Simulation summary

We ran HISS on the (1 1 0) facet of intermetallic Sc<sub>3</sub>PtNi<sub>2</sub> (P4/mmm) (9.0 Å film) and found that its density of states within about 0.2 eV of the Fermi level is 0.394 states/eV per atom.